Task: estimate the r²SCAN result for Li3CuGa2Al2Ge8N16 in P1.
Answer: formation energy per atom -0.56 eV/atom